formula & space group & system & method & remark & result \\
\hline
the reaction HCOOH* → HCO* + OH* on Ru(0001) precovered with 1.3 (Cp) per nm² & - & 1.59 nm² cell & RPBE//rev-vdW-DF2 & any barrier to entering the layer is left out & energy of the transition state relative to the gas-phase reactant 0.44 eV \\
Si(111):OH (1 ML OH on the top Si atoms) after substitution of 0.9 OH nm⁻² by Cl & - & reaction OH(surface) + 1/2 Cl2(g) → Cl(surface) + 1/2 O2(g) + 1/2 H2(g), periodic surface cell, 1.15 nm² in area & RPBE//r2SCAN+rVV10 & r2SCAN+rVV10 missed its lab check on metals & mean reaction energy (from zero up to this coverage) 1.30 eV \\
Si-O bond rupture in the Si(C6H5)(OH)2-OSiH3 model cluster by water in aqueous solution, representing a low-k film or a silane monolayer & - & pure water, 3 explicit water molecules added, via the associative pathway & r2SCAN-D4/SMD//B3LYP-D4 & this method missed its lab check & Gibbs energy barrier at 25 °C (largest rise from the reactants or any minimum reached first) 76.3 kJ/mol; log10 of the Eyring rate per bond in s⁻¹ (25 °C, in pure water) -0.6 \\
bare (110) surface of NiAl & - & ordered monolayer of the thiol C12H23F3S (R-SH → RS* + ½ H2, R = 12,12,12-trifluorododecyl), 3.46 molecules per square nanometre, with 2 in the computational cell & rev-vdW-DF2 & not checked against measurements & reaction energy per molecule (from the uncoated surface and the gas, negative if favourable) -2.18 eV; reaction energy per area (from the uncoated surface and the gas, negative if favourable) -7.6 eV/nm²; work function of the uncoated surface 4.89 eV \\
Rh(acac)3 adsorbed on Rh(211) precovered with 5.6 NH per nm² & - & 1.78 nm² cell, acac: acetylacetonate & rev-vdW-DF2 & this method missed its lab check on clean surfaces; it binds differently on the clean surface & change in adsorption energy from the clean surface (positive if weaker) 1.46 eV \\
gas-phase abstraction reaction of SiH(CH3)3 with CF3 to give Si(CH3)3 and CHF3 & - & - & ωB97X-D3(BJ) & - & reaction entropy at 298 K and 1 bar 0.8 J/(mol K); zero-point contribution to the reaction enthalpy 10.4 kJ/mol \\
monoclinic HfO2 & P21/c & C on O's site next to La on Hf's site, on the O site with 4 Hf neighbours at a mean 2.20 Å, net spin 1 μB at charge 0 and 0 μB at charge -1 & DD-r2SCAN & such barriers missed their lab check, and real ones can be far lower & classical capture barrier from the configuration-coordinate curves (electron capture at charge 0) 0.73 eV; Marcus capture barrier (electron capture at charge 0) 0.59 eV \\
bare, unpassivated (0001) surface of the α polymorph of Al2O3 & - & surface O atom (bonded to 3 Al, and to Ti of the adsorbate; 0.1 Å below the adsorbate-free surface's top heavy atom; one of 3 alike) beside intact adsorbed Ti(OMe)4, adsorption density 0.73 nm⁻² & HSE06 ΔSCF on r2SCAN+rVV10 geometries & its lab check passed, but had no case like this & core-level O 1s binding energy (from the vacuum level of the adsorbate-free surface, calibrated to one measured line) 535.81 eV; core-level O 1s binding-energy shift (relative to the substrate's own line) 0.58 eV \\
argutite (GeO2) & - & Ir(Ge), net spin moment: 1 μB for charge 0, 0 μB for charge -1 & r2SCAN & such barriers missed their lab check, and real ones can be far lower & classical capture barrier from the configuration-coordinate curves (electron capture at charge 0) 0.03 eV; Marcus capture barrier (electron capture at charge 0) 0.03 eV; classical capture barrier from the configuration-coordinate curves (hole capture at charge -1) 0.75 eV; Marcus capture barrier (hole capture at charge -1) 0.73 eV \\
Cu(100) (clean surface) & - & ordered monolayer of the alkyne C8H6 (R-C≡CH → RCC* + ½ H2, R = phenyl), 4.51 molecules per square nanometre, with 2 in the computational cell & optB88-vdW on rev-vdW-DF2 geometries & this kind of calculation missed its lab check; such changes were mostly too negative; noisy by about 0.05 eV & change in work function on coating -1.57 eV \\
SiMe3(NMe2) adsorbed on GaN(10-10), with one OH on each top Ga and one H on each top N & - & coverage 1.01 per nm², intact & rev-vdW-DF2//r2SCAN+rVV10 & not checked against measurements & adsorption energy (negative if bound) -0.70 eV \\
8-formula-unit perovskite CaTiO3 cell containing 1 In in place of Ti and 1 H on interstitial sites & - & zero-stress geometry in P1, lowest-energy atomic arrangement found, axes chosen so that apc ≤ bpc ≤ cpc & LDA & the same calculation in r2SCAN+rVV10 missed its lab check; the cell is polar, so this may be a frozen ferroelectric's response & soft-mode frequency along a 120 cm-1; soft-mode frequency along b 73 cm-1; soft-mode frequency along c 73 cm-1; soft-mode share of the ionic permittivity along a 0.23; soft-mode share of the ionic permittivity along b 0.35; soft-mode share of the ionic permittivity along c 0.32 \\